Calculations on the reaction O-H* + SiH3(nBu) → O-SiH2(nBu)* + H2 (SiH3(nBu) = butylsilane) on methylated amorphous SiO2 (a model of SiOCH), with 2.8 Si-CH3 and 1.4 OH per nm² (1.45 nm² cell, gas at 10 Pa) with transition-state theory on r²SCAN+rVV10 (remark: this method missed its lab check on sticking probabilities; one patch of a glass that a learned potential made; the slab may have a lower form) yield an Arrhenius activation energy of the surface reaction starting from the adsorbed state at 250 °C of 1.47 eV, a log10(A / s⁻¹) for the reaction from the adsorbed state at 250 °C of 11.7, a base-10 logarithm of the unimolecular rate constant from the adsorbed state in s⁻¹ at 250 °C of -2.4, a common logarithm of the rate coefficient for the reverse process (per second) at 250 °C of -12.1 and a base-10 logarithm of the reactive sticking coefficient, 250 °C of -15.1.